Calculated properties

a mean-field microkinetic model on RPBE//rev-vdW-DF2 (worse than guessing on published processes) run on thermal ALD of Ru on Ru(0001) from RuO4, then CO, doses: 10 Pa for 2 s then 100 Pa for 10 s, with 5 s purges (remark: this model missed its lab check; self-limited growth) finished: net number of Ru atoms deposited per unit area per cycle at 100 °C = 2.5 atoms/nm², net number of Ru atoms deposited per unit area per cycle at 200 °C = 2.8 atoms/nm², net number of Ru atoms deposited per unit area per cycle at 300 °C = 2.7 atoms/nm², net number of Ru atoms deposited per unit area per cycle at 400 °C = 0.83 atoms/nm²
a mean-field microkinetic model on rev-vdW-DF2 (worse than guessing on published processes) run on RuSi thermal ALD (Ru(CO)₅/purge/SiH₄/purge/H₂/purge) on RuSi(110) (CsCl-type, Ru/Si-terminated), doses: 10 Pa for 2 s then 100 Pa for 10 s then 100 Pa for 10 s, with 5 s purges (remark: this model missed its lab check; growth from the precursor alone may be false; the model has no sink for the precursor's carbon, so any that stays limits growth; unlimited, CVD-like growth from an endless supply of gas, off the film's composition, with solid C favoured) finished: net number of Ru atoms deposited per unit area per cycle at 200 °C = 260 atoms/nm², net number of Si atoms deposited per unit area per cycle at 200 °C = 400 atoms/nm², net number of Ru atoms deposited per unit area per cycle at 400 °C = 130000 atoms/nm², net number of Si atoms deposited per unit area per cycle at 400 °C = 200000 atoms/nm²